DFT results

PBEsol gives the band of the skeletal bend at CH bonded to two C and Co (mixed with the bend of CH bonded to two C and Co; the higher in wavenumber of 2 such; one mode per cell) at the reacting site after the step CoCp(CO)2 → Co(C5H5)(CO)* + CO* on bare iridium (111) substrate (slab model with a cell area of 1.0 nm²) (remark: such values missed their lab check in r2SCAN+rVV10; the product may have lower forms) a harmonic normal-mode frequency of 802 cm-1.
HSE06 gives a carbon vacancy near the interface of SiO2 with the two polar faces of 4H-SiC in model 3 (SiO2 on C-face 4H-SiC(000-1), interface 2, 3.2 Å deep in the 4H-SiC, site with 4 Si neighbours) (remark: one site in one model; a metastable level; a nearby site is lower; a lower state of another sort isn't counted; includes a wider rearrangement of the stack; involves a charge that breaks a bond of the interface's own; this method missed its lab check; includes rebonding) an ε_vert(+1 → 0) − E_VBM of 4H-SiC of 2.15 eV, a structural relaxation energy after vertical charging, q = +1 to q = 0 of 1.08 eV, an ε_vert(0 → +1) − E_VBM of 4H-SiC of 0.32 eV, a structural relaxation energy after vertical charging, q = 0 to q = +1 of 0.75 eV and a total mass-weighted displacement, +1/0 of 11.2 amu^½ Å.
LAK on r2SCAN geometries gives an O atom (bonded to 2 In and 2 Zn at 1.96 to 2.35 Å) in amorphous phase of In-Ga-Zn-O with 5:1:6 cation stoichiometry (pristine structure from quench run 5) (remark: such values missed their lab check; a learned potential made the glass) a ¹⁷O quadrupolar coupling constant C_Q of 2.35 MHz.
r2SCAN with semicore states gives an O atom (bonded to 2 Ga and 1 Zn at 1.84 to 1.95 Å) in amorphous oxide of Ga and Zn in the atomic ratio 1:5 (pristine structure from quench run 7) (remark: such values missed their lab check; a learned potential made the glass; the sign means little, as η is near 1) a ¹⁷O quadrupolar coupling constant C_Q of 4.86 MHz.
rev-vdW-DF2//r2SCAN+rVV10 gives the reaction O-Zr(NEtMe)3* → O-Zr(NEtMe)(NMeCHMe)* + HNEtMe (hydrogen transfer between ligands; following O-H* + Zr(NEtMe)4 → O-Zr(NEtMe)3* + HNEtMe; the grafted Zr is bonded to one O and one OH of the surface) on hydroxylated α-cristobalite SiO2(101) (single silanols, 4.9 OH/nm²) (computational cell spanning 1.63 nm^2) (remark: not checked against measurements; other bonds change too) an energy of reaction including desorption of the gaseous product of 1.63 eV, a ΔE_rxn to the adsorbed products, prior to product desorption of 0.43 eV and an E_des of the gas-phase product of 1.19 eV.
PBEsol gives the band of the rock of NH2 bonded to Si (mixed with the bend of CH bonded to two C and Ru; 2 modes per cell) at the reacting site after the step N-H* + RuCp2 → N-Ru(C5H5)* + CpH on β-Si3N4(0001) with 6.0 NH2 and 6.0 NH per nm² (1.5 nm² cell) (remark: such values missed their lab check in r2SCAN+rVV10; the product may have lower forms) an intensity-weighted mean harmonic frequency of 892 cm-1.
r2SCAN+rVV10 predicts that a surface Al atom (bonded to 9 Al, and to Ti of the adsorbate; 0.1 Å above the adsorbate-free surface's top heavy atom; one of 2 alike) beside intact adsorbed Ti(NMe2)4 on bare Al(111) slab (θ = 0.91 nm⁻²) (remark: partly dissociated, with a bond stretched by over 18%) has a shortest Al-Al bond distance of 2.80 Å, a longest Al-Al bond distance of 2.87 Å and a substrate–adsorbate bond distance d(Al–Ti) of 3.11 Å.
RPBE on r2SCAN geometries gives substitutional Zn on the Ru site in amorphous Ru80P20 (mean value over the sites sampled) (remark: not checked against measurements; a learned potential made the glass; sites were chosen for an easy hop of the host's atom) an attractive interaction energy with a neighbouring Ru vacancy (negative if repulsive) of 0.22 eV and a migration barrier into a neighboring Ru vacancy of 0.35 eV.